First-principles data

| compound | space group | case | method | remark | surface energy [J/m2] |
|---|---|---|---|---|---|
| chalcopyrite CuInSe2 | I-42d | (110) surface plane, film thickness 6.1 Å | PET-OMat-S (machine-learned potential) | - | 0.31 |
| ZrTiO4 | P21 | (100) surface plane, film thickness 9.9 Å | revTPSS | doubtful: it includes the strain energy of another functional's geometry | 1.30 |